First-principles data

Crystal  System  Functional  Remark  log base 10 of the per-second reaction rate constant of the adsorbed species at 25 °C  log base 10 of the per-second reaction rate constant of the adsorbed species at 250 °C  log base 10 of the per-second reaction rate constant of the adsorbed species at 600 °C
Si(110), with one H on each top Si atom  etch step (*Si)(*SiH)2SiH + HF(g) + NH3(g) → (*Si)(*SiH)2SiF + H2(g) + NH3(g) (HF replacing H, with NH3 as the proton's relay), 1.25 nm² cell  transition-state theory on r2SCAN+rVV10  this method missed its lab check on barriers  -2.1  3.4  6.3